Computed values

H-precovered Si0.5Ge0.5(001)-(2×1), reaction site excepted, under −2.0% epitaxial strain to match Si, reaction SiH2Cl2(g) → SiH2Cl* + Cl* (dissociative adsorption) at the two atoms of one dimer (bare Ge and bare Ge), surface supercell of 2.36 nm² / r2SCAN+rVV10 (remark: one random arrangement of the alloy) / d(Si–Ge) at the TS (bond formed) 2.64 Å / d(Cl–Ge) at the TS (bond formed) 2.39 Å / TS bond length of the Si–Cl bond that is cleaved 2.34 Å / lower limit of the transition-state imaginary frequency 97 cm^-1
H/Ge(001)-(2×1), reaction Si3H8(g) + H* → SiH3* + Si2H6(g) (exchange with a surface group; the molecule's Si atom gives one of its own H atoms to the leaving group, and takes the surface's) at a surface Ge atom, surface supercell of 2.56 nm² / r2SCAN+rVV10 / d(Si–Ge) at the TS (bond formed) 3.42 Å / TS bond distance Si-H, shorter of the two bonds formed in the reaction 1.61 Å / TS bond distance Si-H, longer of the two bonds formed in the reaction 2.18 Å / TS bond length of the Si–Si bond that is cleaved 2.85 Å / TS bond length of the Si–H bond that is cleaved 1.68 Å / TS bond length of the Ge–H bond that is cleaved 1.58 Å